Calculated properties

Ni0.25Ca0.75Nb2O6 (Pbcn), disordered solid solution | r²SCAN+U | volume: 12.3 Å³/atom